orthorhombic ZnSiN2 (Pna2_1, orthorhombic), Bi at the Zn position (Bi_Zn), 1 in every 8 substituted / PET-OMat-S (machine-learned potential) / substitution energy E_sub: 4.26 eV
Y6ZnTe3S2 (C2/m), Se substituting for S, 1 in 6 / GGA-PBEsol / substitution energy E_sub: 0.49 eV
MgZn7S7Te (P1), Sb substituting for Zn (site 3 of 7), 1 in 14 / BLYP (remark: doubtful: it includes the strain energy of another functional's geometry) / substitution energy E_sub: 3.19 eV
calcium lead sulfide CaPb4S5 (I4/m, tetragonal), Ga at the Pb position (Ga_Pb), 1 in every 12 substituted / r²SCAN / substitution energy E_sub: 1.22 eV
zinc-blende HgSe, S at the Se position (S_Se), 1 in every 27 substituted / GGA-PBEsol / substitution energy E_sub: 0.05 eV
Hf2Ir (Fd-3m), Nb substituting for Hf (6-fold site), 1 in 16 / GGA-PBEsol / substitution energy E_sub: 0.60 eV
B20 RuSi, Ni at the Si position (Ni_Si), 1 in every 16 substituted / GGA-PBEsol / substitution energy E_sub: 2.25 eV
MgIn8Bi6 (R-3), Sb substituting for Bi, 1 in 12 / MACE-MPA-0 (machine-learned potential) / substitution energy E_sub: -0.10 eV